| Formula | System | Method | Remark | Isotropic part of the ¹³⁹La hyperfine tensor [MHz] | ¹³⁹La dipolar hyperfine term A_dip (A∥ = A_iso + 2A_dip) [MHz] |
|---|---|---|---|---|---|
| hexagonal La2O3 | La vacancy (V_La), charge -2, spin 1/2, about Cs symmetry, nucleus: La with 7 O at 2.30 to 2.96 Å, 2.86 Å from the atom with the most spin, mean of 2 alike | r2SCAN on HSE06 geometries | this charge is never the stable one; the state is in doubt; the isotropic part lacks core polarization | -25.1 | -1.93 |